Computed values

Crystal  Symmetry  Case  Functional  Remark  Result
YCo2Ga2  I4/mmm  -  r2SCAN  -  cell length a 4.040 Å; unit-cell edge length c 9.727 Å
ordered Ga0.375Al0.625P0.875As0.125  R3m  neutral gallium interstitial, 48-atom supercell  PBEsol  doubtful  net spin magnetisation per cell 0.160 μ_B; maximum atom-resolved spin moment 0.005 μ_B
Ge3Si6C  Imm2  neutral Ge vacancy (site 3 of 3), 50-atom cell  MVS  doubtful: the average over energy may be far from the value at the Fermi level itself, and can even change the other way  density of states within about 0.4 eV of the Fermi energy 0.032 states/eV per atom
Hf3Cu2Zn3  P-62m  iron substitutional on copper, 1 of 6 replaced  PBEsol  -  density of states within about 0.4 eV of the Fermi energy 0.726 states/eV per atom